Computed values

Within a mean-field microkinetic model on optB88-vdW//rev-vdW-DF2 (worse than guessing on published processes), the NbSi2 film grown by thermal ALD from successive NbF5, SiCl4 and H2 exposures, in that order, on Si-terminated NbSi2(10-12) (doses: 10 Pa for 2 s then 100 Pa for 10 s then 100 Pa for 10 s, with 5 s purges) (remark: this model missed its lab check; saturation is unsure, as dense layers rebuild the surface; no growth of NbSi2; that may be false, as this functional puts deposition too far uphill; not yet steady) is found to have a net Nb growth per cycle (200 °C) of 0.00 atoms/nm² and a net Si growth per cycle (200 °C) of 0.00 atoms/nm².